Calculated properties

* Ag3SnSe3 (R-3), Ge substituting for Sn, 1 in 4: SOGGA (remark: doubtful: the cells may differ in a second way, such as a distortion that only some of them made, so their differences needn't come from the stated change) density of states within about 0.4 eV of the Fermi level 0.276 states/eV per atom
* honeycomb IrLi₂O₃ (0 1 0) surface, 4.2 Å film: DFT (LDA) work function 4.50 eV
* trigonal VMg₂I₆ (P3̄1m, No. 162), two-dimensional crystal, 1 layer: HSE06+D3 electron affinity 2.47 eV
* monoclinic Al₈CuRh₂ (0 1 0) surface (C2/m, No. 12), 13.6 Å film: DFT-PBEsol surface energy 1.24 J/m²
* monoclinic SnI₂ (C2/m, No. 12), two-dimensional crystal, 1 layer: r²SCAN+rVV10 electron affinity 3.68 eV
* monoclinic Cu₂AgCa₂ (0 1 0) surface (C2/c, No. 15), 8.4 Å film: DFT-r2SCAN mean distance to the nearest neighbour 2.652 Å, distance between the film's outermost nuclei 6.804 Å, shortest distance between two atoms 2.385 Å
* orthorhombic Ag₂SbAsSe₂ (Pmn2₁, No. 31): LC-ωPBE (remark: doubtful: it includes the strain energy of another functional's geometry) energy of mixing from AgSbSe and AgAsSe in the Pnma structure -8.573 meV/atom
* KFeAs (P4/nmm), (100) surface, 3.8 Å film: DFT-PBEsol mean distance to the nearest neighbour 2.573 Å, distance between the film's outermost nuclei 3.194 Å, shortest distance between two atoms 2.307 Å
* tetragonal ordered Cd₀.₂₅Zn₀.₇₅Se (P4̄m2, No. 115), P substituting for Se (PSe) (next to 4 Zn), 1 in 16: vdW-DF2 (remark: doubtful: it includes the strain energy of another functional's geometry) substitution energy 1.65 eV
* orthorhombic Bi₂GaIn₈ (Immm, No. 71): DFT-r2SCAN computed band gap 0.00 eV
* Sr2SeH2 (C2/m): DD-RSH-CAM computed band gap 3.64 eV
* monoclinic HfTl₂Se₃ (0 1 0) surface (P2₁/m, No. 11), 7.9 Å film: BLYP electron affinity 3.16 eV
* monoclinic ordered PtSe₁.₅Te₀.₅ (Pm, No. 6): DFT (LDA) density of states within about 0.4 eV of the Fermi level 0.326 states/eV per atom
* trigonal Sc₅Sb₃S (P3̄1m, No. 162): DFT-r2SCAN density of states within about 0.4 eV of the Fermi level 0.681 states/eV per atom
* monoclinic Ni₃PdPt₂Fe₂ (C2/m, No. 12): PET-OMat-S (machine-learned potential) volume 13.0 Å³ per atom
* tetragonal LaCa (1 1 0) surface (P4/nmm, No. 129), 7.9 Å film: MS-B86bl work function 2.69 eV